Simulation summary

At the LDA level, P42/nmc-phase ZrO2 with 3.12% Sr cation substitution, charge-compensated by vacancies on 1.56% of O sites, plus uncompensated vacancies on another 3.12% of O sites (stress-free, one quasi-random Zr31SrO61 cell) (remark: not checked against measurements) shows a calculated band gap (counting any defect levels) of 1.02 eV. At the HSE06 level, Pca2₁ Hf0.5Zr0.5O2 with 12.5% Ho on cation sites, compensated by vacancies on 3.12% of O sites (stress-free, one quasi-random Hf14Zr14Ho4O62 cell) (remark: not checked against measurements; 4f levels left out) shows a calculated band gap (counting any defect levels) of 5.35 eV.